DFT results

According to r²SCAN+rVV10, ZrMo2O8 in P-3m1 (+2% uniaxial strain along [11-20], other dimensions held) has a mean electron mass of 0.86 electron masses.
According to SCAN, CaN₆ (calcium nitride) in No. 70 (-3.6% biaxial strain in the (100) plane, other dimensions held) has a mean electron mass of 0.81 electron masses.
At the PBEsol level, SrPbHf2O6 in P4/mmm (remark: doubtful) shows a mean electron mass of 0.46 electron masses.
At the HSE06+D3(BJ) level, Bi₂O₄Sr₃Te₂ in No. 166 shows a mean electron mass of 0.47 electron masses.
At the HSE06+D3(BJ) level, C2H6Zn in P21/c (at 1 GPa) shows a mean electron mass of 1.63 electron masses.
At the r²SCAN level, GeMg₃P₆Si₂ in No. 5 (remark: doubtful) shows a mean electron mass of 0.24 electron masses.
According to SOGGA, Ga2ScB3N6 in P-62m (remark: doubtful: the result may owe much to the strain of another method's geometry) has a mean electron mass of 0.44 electron masses.
According to mBEEF, ordered MgSn₀.₇₅Ge₀.₂₅As₂ in No. 1 (+2% uniaxial strain along [001]) has a mean electron mass of 0.11 electron masses.